DFT results

[HSE06@PBE] WTe2, sheet: calculated smallest direct gap = 1.768 eV
[GW (G₀W₀@PBE)] C (Fd-3m): calculated smallest direct gap = 7.337 eV; vs observed: smallest direct gap 7.4 eV (diamond, single crystal, 300 K, type IIa, optical)
[DFT-PBEsol] Ba2CaTeO6 (Fm-3m): calculated smallest direct gap = 3.265 eV
[DFT (LDA)] 24R-SiC: calculated smallest direct gap = 2.778 eV; vs observed: SiC (cubic, F-43m): smallest direct gap 6.0 eV (300 K)
[DFT-PBE] ordered Cd0.25Zn0.75Se0.75Te0.25 (Cm, No. 8), -3.6% uniaxial strain along [010], other dimensions held (remark: doubtful: the gap is so narrow that the bands may be crossed or inverted): calculated smallest direct gap = 0.120 eV
[PBE0@PBE] Nb2O5 (Pmmn, No. 59): calculated smallest direct gap = 5.605 eV; vs observed: Nb2O5 (orthorhombic, Pbam): band gap 3.5 eV
[HSE06@PBE] NaPSSe (R3m, No. 160): calculated smallest direct gap = 1.758 eV
[DFT-PBE] CaPbTe2 (P4/mmm, No. 123): calculated smallest direct gap = 1.089 eV